First-principles data

An isolated sheet of YBr3 (space group R-3, rhombohedral) (2 layers) was studied in LDA, where its ionization potential (IP) equals 7.6 eV.
A neutral Mo vacancy defect (Va_Mo) in MoVF6 (space group R-3, rhombohedral) (32-atom cell, from the pure elements) was studied in LDA (remark: doubtful: it includes the strain energy of another functional's geometry), where its E_form equals 0.6 eV.